Calculations on Li2MgCoF6 (R3) with HSE06 yield a calculated largest spacing between adjacent energy levels near the Fermi level of 5.236 eV, a calculated energy of the lowest unoccupied state relative to the highest occupied state of 5.236 eV and a largest on-site spin moment of 2.727 μB.

Calculations on ZnCd4Se4S (I-4) with PET-MAD-S 1.6 (machine-learned potential) yield a Hill shear modulus of 17.85 GPa, a Hill Young's modulus E_H of 48.14 GPa, a c11 of 72.09 GPa, a c12 of 40.57 GPa, a c13 of 46.24 GPa and a c33 of 66.99 GPa.

With r²SCAN, we obtain for an As_{Se} center (site 1 of 3) in Be2ZnSe3 (No. 9) (1 in 18) a total spin magnetic moment of the cell of 0.998 μB and a largest on-site spin moment of 0.255 μB.

Calculations on the (11-20) surface of CsRb4I5 (R-3m) (7.8 Å film) with PBEsol yield an electron affinity χ of 1.80 eV.

Calculations on TaNbSnO6 (No. 8) with AM05 (remark: doubtful: it includes the strain energy of another functional's geometry) yield a ΔE_mix vs. C2/m Ta2SnO6 and C2/m Nb2SnO6 of -1.976 meV/atom.

Calculations on Ti2MoSeTe5 (No. 8) with r2SCAN+rVV10 yield a unit cell dimension a of 6.287 Å, a b of 10.90 Å, a c-axis lattice parameter of 7.117 Å, a density of 6.446 g/cm³, an average nearest-neighbor distance of 2.653 Å and an avg. distance from Mo to its 6 NNs of 2.703 Å.

With PBEsol+D3(BJ), we obtain for a (010) film of Ga2PSb (about 7 Å thick ({11-20} on the underlying hexagonal axes)) a workfunction of 4.58 eV.

Calculations on In3Ga2P3Sb2 (No. 8) with PET-OMat-S (machine-learned potential) yield a Hill shear modulus of 29.06 GPa, a Hill Young's modulus E_H of 73.28 GPa, a Hill-averaged Poisson ratio of 0.261, an empirically estimated Vickers hardness of 4.388 GPa, a polycrystalline longitudinal elastic wave velocity v_l of 4.265 km/s and a transverse elastic wave velocity in the polycrystal of 2.425 km/s.

With r²SCAN, we obtain for EuAl2Ge2 (P-3m1) a N(E) within ~0.4 eV of E_F of 1.216 states/eV per atom, a spin polarization around the Fermi energy of 92.40 % and a largest on-site spin moment of 6.474 μB.

Calculations on the (100) Ti2In5 surface (No. 127) (5.0 Å film) with PBEsol yield a surface energy of 1.32 J/m².

With HSE06, we obtain for WRuCu2 (No. 123) a mean atomic volume of 13.3 A^3/atom.

With LDA, we obtain for AuAlS2 (P2/c) (remark: doubtful: it includes the strain energy of another functional's geometry) a formation energy from the elements of -0.78 eV/atom.

With HSE06, we obtain for the (100) Ca2Mg5Y surface (No. 139) (8.0 Å film) (remark: doubtful) a N(E) within ~0.2 eV of E_F of 0.576 states/eV per atom.

Calculations on a neutral Ga_{Fe} center in FeInGaO4 (No. 74) (28-atom cell) with PBEsol yield a N(E) within ~0.4 eV of E_F of 0.330 states/eV per atom, a spin polarization around the Fermi energy of -88.59 %, a total spin magnetic moment of the cell of 11.68 μB and a largest on-site spin moment of 3.433 μB.

With MACE-MPA-0 (machine-learned potential), we obtain for La4YAl3O12 (No. 2) a mean atomic volume of 12.3 A^3/atom.

Calculations on UPdSb2 (No. 129) with PBEsol yield a unit cell dimension a of 4.304 Å and a c-axis lattice parameter of 9.434 Å.